DFT results

r²SCAN with HSE06 band edges predicts that Co on Mo's site in BaMoO4 [P21/m] has a (+/0) CTL above the VBM of 1.24 eV, a (+/0) CTL below the CBM of 4.36 eV, a (0/-) CTL above the VBM of 2.56 eV, a (0/-) CTL below the CBM of 3.04 eV, a (-/2-) CTL above the VBM of 3.47 eV and a (-/2-) CTL below the CBM of 2.13 eV.